Simulation summary

W2N3Br3 (space group Pm), using the W2N3I3 cell parameters by OFR2 -> calculated band gap E_g 0.00 eV